Simulation summary

r2SCAN+rVV10+SOC run on CoMo2NiSi2 (R3m), silicon-site tin (SnSi) (4-fold site), 1 in 8 finished: density of states within about 0.4 eV of the Fermi level = 0.893 states/eV per atom